When SrNi4O8 (C2/m) (gap: HSE06, wavelength: 328, period: 90, width: 27, height: 135) is calculated with Meep, on r2SCAN+U with the gap of HSE06, the WGP extinction ratio at 328 nm is 10.9 dB and the wire grid polarizer transmission (328 nm) is 80 %.